First-principles data

Task: estimate the the study of doping limits (r2SCAN+rVV10, against HSE06's band edges) result for SrBi2Se4 (strontium bismuth selenide) (space group R-3m).
Answer: n-type doping limit below the conduction-band bottom 0.36 eV and p-type doping limit above the valence-band top 0.77 eV

Q: What does the study of doping limits (r2SCAN+rVV10, against HSE06's band edges) give for NdH2Br (space group R-3m)?
A: The n-type doping limit below the conduction-band bottom is -0.07 eV.

Task: estimate the the study of doping limits (r2SCAN, against HSE06's band edges) result for SrAl4O7 (space group C2/c).
Answer: n-type doping limit below the conduction-band bottom -0.48 eV and p-type doping limit above the valence-band top 0.42 eV

Q: What does the study of doping limits (r2SCAN, against HSE06's band edges) give for LiTaO3 (lithium tantalum oxide) (space group Pnma)?
A: The n-type doping limit below the conduction-band bottom is -0.10 eV.

Q: What does the study of doping limits (r2SCAN+rVV10, against HSE06's band edges) give for Sr4Se3S (space group R-3m)?
A: The n-type doping limit below the conduction-band bottom is -1.42 eV and the p-type doping limit above the valence-band top is -0.51 eV.

Task: estimate the the study of doping limits (r2SCAN, against HSE06's band edges) result for Ca3Al2Si3O12 (space group Ia-3d).
Answer: n-type doping limit below the conduction-band bottom 1.42 eV and p-type doping limit above the valence-band top 0.86 eV

Task: estimate the the study of doping limits (r2SCAN, against HSE06's band edges) result for ZnAl2Se2S2 (space group C2).
Answer: n-type doping limit below the conduction-band bottom 0.49 eV, p-type doping limit above the valence-band top 0.98 eV and higher doping limit 0.98 eV

Task: estimate the the study of doping limits (r2SCAN+rVV10, against HSE06's band edges) result for CON2S2 (space group P212121).
Answer: n-type doping limit below the conduction-band bottom 1.04 eV and p-type doping limit above the valence-band top 1.20 eV

Task: estimate the the study of doping limits (r2SCAN+rVV10, against HSE06's band edges) result for PbSnTeSe (space group R3m).
Answer: n-type doping limit below the conduction-band bottom 0.152 eV and p-type doping limit above the valence-band top -0.58 eV

Q: What does the study of doping limits (r2SCAN, against HSE06's band edges) give for KLaSiS4 (space group P21)?
A: The n-type doping limit below the conduction-band bottom is 0.83 eV.

Task: estimate the the study of doping limits (r2SCAN, against HSE06's band edges) result for CdGaSbTe (space group R3m).
Answer: n-type doping limit below the conduction-band bottom -0.50 eV, p-type doping limit above the valence-band top -0.06 eV and higher doping limit -0.06 eV

Q: What does the study of doping limits (r2SCAN, against HSE06's band edges) give for MgSnAsP (space group I212121)?
A: The n-type doping limit below the conduction-band bottom is -0.07 eV and the p-type doping limit above the valence-band top is 0.55 eV.

Task: estimate the the study of doping limits (r2SCAN, against HSE06's band edges) result for InAl3As4 (indium aluminum arsenide) (space group P-43m).
Answer: n-type doping limit below the conduction-band bottom -0.09 eV and p-type doping limit above the valence-band top -0.26 eV

Task: estimate the the study of doping limits (r2SCAN, against HSE06's band edges) result for Sr4ZrN4 (strontium zirconium nitride) (space group P-1).
Answer: n-type doping limit below the conduction-band bottom -0.88 eV, p-type doping limit above the valence-band top 0.72 eV and lower doping limit -0.88 eV

Task: estimate the the study of doping limits (r2SCAN, against HSE06's band edges) result for wurtz-kesterite Ag2ZnSiS4.
Answer: n-type doping limit below the conduction-band bottom 1.17 eV, p-type doping limit above the valence-band top 0.30 eV and lower doping limit 0.30 eV

Q: What does the study of doping limits (r2SCAN, against HSE06's band edges) give for Cs2ZrO3 (cesium zirconium oxide) (space group Cmcm)?
A: The n-type doping limit below the conduction-band bottom is 0.80 eV.

Task: estimate the the study of doping limits (r2SCAN+rVV10, against HSE06's band edges) result for Zn2SnSiN4 (space group Pmn21).
Answer: n-type doping limit below the conduction-band bottom 0.17 eV and p-type doping limit above the valence-band top 0.81 eV

Q: What does the study of doping limits (r2SCAN, against HSE06's band edges) give for Cu2BeCl4 (copper beryllium chloride) (space group I-42m)?
A: The n-type doping limit below the conduction-band bottom is 2.95 eV and the p-type doping limit above the valence-band top is -0.18 eV.

Q: What does the study of doping limits (r2SCAN+rVV10, against HSE06's band edges) give for LaSbOSe2 (space group P21/m)?
A: The n-type doping limit below the conduction-band bottom is -0.58 eV and the p-type doping limit above the valence-band top is -0.78 eV.

Q: What does the study of doping limits (r2SCAN+rVV10, against HSE06's band edges) give for Zn2P2Se6 (space group C2/m)?
A: The n-type doping limit below the conduction-band bottom is 1.14 eV and the p-type doping limit above the valence-band top is 0.03 eV.

Task: estimate the the study of doping limits (r2SCAN, against HSE06's band edges) result for defect chalcopyrite CdAl2Te4.
Answer: n-type doping limit below the conduction-band bottom 0.43 eV, p-type doping limit above the valence-band top 0.49 eV and higher doping limit 0.49 eV

Task: estimate the the study of doping limits (r2SCAN+rVV10, against HSE06's band edges) result for Cu4SnP10 (copper tin phosphide) (space group R3m).
Answer: n-type doping limit below the conduction-band bottom -0.71 eV

Task: estimate the the study of doping limits (r2SCAN+rVV10, against HSE06's band edges) result for Sr2SeBr2 (space group P-3m1).
Answer: n-type doping limit below the conduction-band bottom -0.74 eV and p-type doping limit above the valence-band top 0.99 eV

Q: What does the study of doping limits (r2SCAN, against HSE06's band edges) give for GaAlN2 (gallium aluminum nitride) (space group P3m1)?
A: The n-type doping limit below the conduction-band bottom is -0.47 eV, the p-type doping limit above the valence-band top is 0.30 eV and the lower doping limit is -0.47 eV.